Computed values

Crystal; Space group; Case; observed; Theory; Remark; Result
hexagonal Sr₂Zn₂GeSn; P-6m2; Si-on-Ge substitution, site fraction 1/4; -; PET-OMat-S (machine-learned potential); -; substitution energy 0.35 eV
(11-20)-oriented trigonal HgSnS surface; P3m1; slab thickness = 9.9 Å; -; LAK; -; theoretical smallest direct gap 1.548 eV
trigonal Sc₆PdSi₂; P31m; As-on-Si substitution, site fraction 1/6; -; GGA-PBEsol; doubtful: the cells may differ in a second way, such as a distortion that only some of them made, so their differences needn't come from the stated change; density of states within about 0.4 eV of the Fermi level 1.229 states/eV per atom
(100)-oriented tetragonal Pd₄Au₃Sn surface; I4/mmm; slab thickness = 6.3 Å; -; r2SCAN+D3(BJ); doubtful: it includes the strain energy of another functional's geometry; surface energy 1.62 J/m²
PdAu7; Fm-3m; Pt substituting for Pd, 1 in 4; -; optPBE-vdW; -; substitution energy 0.39 eV
(110)-oriented monoclinic Fe₂Ni₅ surface; C2/c; slab thickness = 8.0 Å; -; HSE12s; doubtful: it includes the strain energy of another functional's geometry; surface energy 1.55 J/m²
BaAgSi; -; (11-20) film, about 11 Å thick (on the ordered crystal's own axes), with Cu for the outermost Ag; -; GGA-PBEsol; -; "mean distance to the nearest neighbour 2.687 Å; height between the outermost atoms 8.700 Å; distance from a replaced site to the nearest atom of the rest of the film 2.277 Å"
hexagonal HfCo₂Ga; P6₃/mmc; W-on-Hf substitution, 25% W doping; -; r²SCAN; -; "lattice constant a 3.991 Å; lattice constant c 7.863 Å; mean distance from the doped site to its 14 nearest neighbours 2.750 Å; change in volume per atom -2.562 %"
monoclinic H₂CuSe₂O₆; P2₁/c; Bi-on-Cu substitution, site fraction 1/4; -; rMS-RPBEl; not the ground state; "theoretical widest gap near the Fermi level 0.910 eV; theoretical gap between filled and empty levels 0.000 eV"
(010)-oriented orthorhombic Na₅InO₄ surface; Pmmn; slab thickness = 11.4 Å; -; r²SCAN; -; surface energy 0.80 J/m²
(100)-oriented tetragonal Y₅Bi₄Se surface; I4/m; slab thickness = 19.4 Å; -; HISS; doubtful; density of states within about 0.2 eV of the Fermi level 0.266 states/eV per atom
(110)-oriented tetragonal GeSi₂ surface; I4₁/amd; 6.9 Å layer with hydrogen surface passivation; -; r²SCAN; -; theoretical band gap 1.92 eV
Pd5AgZn4; P4/mmm; neutral Zn vacancy (site 2 of 2), 40-atom cell, from the pure elements; -; PET-OMat-S (machine-learned potential); -; defect formation energy 1.79 eV
(100)-oriented orthorhombic TiCo₂Al surface; Imm2; slab thickness = 4.6 Å; -; PBEsol+SOC; -; surface energy 2.67 J/m²
(11-20)-oriented rhombohedral FeCoNi₃ surface; R3m; slab thickness = 7.4 Å; -; DFT-LDA; -; work function 4.25 eV
HfSn2PtSe8; Cm; -; -; PET-OMAD-S+D3(BJ) (machine-learned potential); without LO-TO splitting; top optical phonon 244 cm⁻¹
monoclinic In₃AlGa₂P₆; Cm; -; -; GGA-PBEsol; doubtful; "mean electronic relative permittivity 10.55; long-wavelength refractive index (mean over directions) 3.248"
BeCd2SeTe2; I-4m2; (100) surface, 8.5 Å film; -; rev-vdW-DF2; -; electron affinity 4.04 eV
Ni₈Ga₂Sb; -; (001) surface slab, ca. 11 Å thick, in the ordered crystal's own setting, outermost Ni sites occupied by Ru; -; GGA-PBEsol; -; "density of states within about 0.2 eV of the Fermi level 0.904 states/eV per atom; spin polarisation near the Fermi level -12.70 %; largest spin moment on one atom 0.910 μB"
(001)-oriented monoclinic InGa₂AlO₆ surface; C2/c; slab thickness = 7.8 Å; -; r²SCAN; -; surface energy 1.46 J/m²
monoclinic BaPbIn₄O₈; P2/m; -; -; HSE; -; theoretical band gap 0.93 eV
rhombohedral PbHfO₃; R3m; neutral O vacancy, vs. pure elements, 35 atoms/cell; -; r²SCAN; -; defect formation energy 5.56 eV
hcp Cd; -; neutral H interstitial, 36-atom simulation cell; -; r²SCAN; -; largest shift of a host atom 0.241 Å
(10-11)-oriented hexagonal SrO surface; P6₃/mmc; slab thickness = 14.9 Å; bulk SrO (Fm-3m): band gap = 5.8 eV; N12-SX; -; theoretical band gap 3.10 eV